compound & case & functional & remark & thermochemical threshold Eth(0 K) [eV] \\
\hline
dissociation of an isolated Ta(O)H₂ molecule into TaH₂ and O⁻ upon capture of a free electron & - & B2GP-PLYP-D3(BJ)//ωB97X-D3(BJ) & not checked against measurements; a ground state's spin is unsure & 7.34 \\
gas-phase dissociative electron attachment e⁻ + MoCp(CO)(NO) → MoCp(CO) + NO⁻ & - & ωB97M-V//ωB97X-D3(BJ) & not checked against measurements; a ground state's spin is unsure & 2.88 \\
the gas-phase ion-pair formation e⁻ + Mo(CO)2(CNMe) → Mo(CO)(CNMe)⁻ + CO⁺ + e⁻ & CNMe: methyl isocyanide & PBE0-D3(BJ)//ωB97X-D3(BJ) & not checked against measurements & 15.55 \\
the gas-phase dissociative electron attachment e⁻ + Fe(C2Me2)(CO)3 → Fe(C2Me2)(CO)2⁻ + CO & C2Me2: 2-butyne & ωB97M-V//ωB97X-D3(BJ) & not checked against measurements; the double hybrid and the other functionals disagree; spin-contaminated & -0.24 \\
dissociation of an isolated CH₂CN molecule into CHCN and H⁻ upon capture of a free electron & parent molecule: cyanomethyl radical & r2SCAN-D4//ωB97X-D3(BJ) & not checked against measurements & 3.53 \\
electron-impact cracking of SnCl(OH)₃ gas to Sn(OH)₃⁺ + Cl + 2e⁻ & - & CCSD(T)//ωB97X-D3(BJ) & not checked against measurements & 11.81 \\
gas-phase dissociative ionization e⁻ + ReO3(OMe) → ReO2(OMe)⁺ + O + 2 e⁻ & - & ωB97M-V//ωB97X-D3(BJ) & not checked against measurements & 14.78 \\
the gas-phase dissociative electron attachment e⁻ + ZnCpMe → ZnCp⁻ + CH3 & - & B2GP-PLYP-D3(BJ)//ωB97X-D3(BJ) & not checked against measurements & 1.10 \\
the gas-phase dissociative electron attachment e⁻ + CaI2 → CaI + I⁻ & - & PBE0-D3(BJ)//ωB97X-D3(BJ) & not checked against measurements & 0.67 \\
gas-phase dissociative ionization e⁻ + SnH3Me → SnH2Me⁺ + H + 2 e⁻ & - & B2GP-PLYP-D3(BJ)//ωB97X-D3(BJ) & not checked against measurements & 10.22 \\
the gas-phase ion-pair formation e⁻ + ZnMe → Zn⁺ + CH3⁻ + e⁻ & - & r2SCAN-D4//ωB97X-D3(BJ) & not checked against measurements & 10.25 \\
gas-phase ion-pair formation e⁻ + BMe2(O2CH) → BMe2⁺ + O2CH⁻ + e⁻ & - & B2GP-PLYP-D3(BJ)//ωB97X-D3(BJ) & not checked against measurements & 8.12 \\
the gas-phase ion-pair formation e⁻ + SnCl3(NHtBu) → SnCl2(NHtBu)⁺ + Cl⁻ + e⁻ & - & r2SCAN-D4//ωB97X-D3(BJ) & not checked against measurements & 7.65 \\
gas-phase ion-pair formation e⁻ + i-C4H10 → tBu⁺ + H⁻ + e⁻ & parent molecule: isobutane & PBE0-D3(BJ)//ωB97X-D3(BJ) & not checked against measurements & 10.01 \\
reaction Fe(CO)₃(g) + e⁻ → Fe(CO)₂(g) + CO⁺(g) + 2e⁻ & - & PBE0-D3(BJ)//ωB97X-D3(BJ) & not checked against measurements & 15.48 \\
dissociative ionization of gaseous PH₂Cl into PH₂ + Cl⁺ + 2 e⁻ by electron impact & - & B2GP-PLYP-D3(BJ)//ωB97X-D3(BJ) & not checked against measurements & 16.10 \\
the gas-phase dissociative ionization e⁻ + SiFCl2 → SiCl2 + F⁺ + 2 e⁻ & - & r2SCAN-D4//ωB97X-D3(BJ) & not checked against measurements & 22.42 \\
gas-phase dissociative ionization e⁻ + SnH(NMe2) → Sn(NMe2) + H⁺ + 2 e⁻ & - & r2SCAN-D4//ωB97X-D3(BJ) & not checked against measurements & 16.25 \\
the gas-phase dissociative electron attachment e⁻ + TiCl2(NEtMe) → TiCl(NEtMe)⁻ (rearranged) + Cl & - & PBE0-D3(BJ)//ωB97X-D3(BJ) & not checked against measurements & 4.26 \\
gas-phase dissociative electron attachment e⁻ + ZnMe(nBu) → Zn(nBu)⁻ + CH3 & - & PBE0-D3(BJ)//ωB97X-D3(BJ) & not checked against measurements & 2.29 \\
the gas-phase dissociative electron attachment e⁻ + ZrCl3 → ZrCl2⁻ + Cl & - & B2GP-PLYP-D3(BJ)//ωB97X-D3(BJ) & not checked against measurements & 3.82 \\
electron-impact cracking of CF₃I gas to CF₃⁺ + I + 2e⁻ & - & PBE0-D3(BJ)//ωB97X-D3(BJ) & - & 11.30 \\
electron-impact cracking of CoF(OH) gas to Co(OH)⁺ + F + 2e⁻ & - & B2GP-PLYP-D3(BJ)//ωB97X-D3(BJ) & not checked against measurements; an electronic state is unsure & 13.34 \\
dissociative ionization of gaseous SiO(OH)₂ into Si(OH)₂ + O⁺ + 2 e⁻ by electron impact & - & r2SCAN-D4//ωB97X-D3(BJ) & not checked against measurements & 19.57 \\